Computed values

Compound, Symmetry, Case, Functional, Remark, Result
Ca2RhCuGa, Imm2, at 0.5 GPa, HSE06 hybrid DFT, -, N(E) within ~0.2 eV of EF 0.365 states/eV per atom
Y₄ZnGa₃, "P4/mmm, #123", -, BLYP, -, N(E) within ~0.2 eV of EF 0.598 states/eV per atom
Fe₂AlGe, "Fm3̄m, #225", -, DFT-LDA, -, N(E) within ~0.2 eV of EF 0.856 states/eV per atom; Fermi-surface average of vF 3.050 10⁵ m/s; maximum local spin moment 0.000 μB
BaCuSn₃, "I4mm, #107", +0.5% equibiaxial strain in (100), HSE06 hybrid DFT, -, N(E) within ~0.2 eV of EF 0.222 states/eV per atom; total energy per atom referenced to zero strain -2.133 meV atom⁻¹; mean biaxial stress (tension positive) -0.705 GPa
Ti₆AgSn, "P6̄m2, #187", -, DFT-LDA, "doubtful: the average over energy may be far from the value at the Fermi level itself, and can even change the other way", N(E) within ~0.2 eV of EF 1.268 states/eV per atom
In₄BAs₄Sb, "R3m, #160", under 3 GPa, r²SCAN+SOC, doubtful, N(E) within ~0.2 eV of EF 0.076 states/eV per atom
NiCuP₂, "P3̄m1, #164", -, MS2, -, N(E) within ~0.2 eV of EF 0.306 states/eV per atom; Fermi-surface average of vF 6.898 10⁵ m/s
TaW5, Cmmm, at 3 GPa, HSE06 hybrid DFT, -, N(E) within ~0.2 eV of EF 0.262 states/eV per atom
ZrCuGe2, P4/nmm, -, r²SCAN+D3(BJ)+SOC, -, N(E) within ~0.2 eV of EF 0.391 states/eV per atom
Ni₂CuSn, "P6₃/mmc, #194", -, DFT-LDA, -, N(E) within ~0.2 eV of EF 0.601 states/eV per atom
ZrNbAs₂, "P6₃mc, #186", -, optB88-vdW, -, N(E) within ~0.2 eV of EF 0.556 states/eV per atom
Sc₂Rh₃In₂, "R3̄m, #166", -, DFT-LDA, -, N(E) within ~0.2 eV of EF 0.501 states/eV per atom